DFT results

bulk diffusion of silver in bcc molybdenum; PBEsol (remark: the same calculation in r2SCAN missed its lab check); Arrhenius activation energy for diffusion, including any point-defect formation term: 3.79 eV